Computed values

compound & space group & method & energy of mixing ΔE$_{mix}$ (reference states: TaPbSe$_{2}$ and TaPbS$_{2}$, both in space group P$\bar{6}$m2) [meV atom⁻¹] \\
\hline
trigonal Pb$_{3}$S$_{2}$Se$_{4}$Ta$_{3}$ & P321 & GGA-PBE & 0.184 \\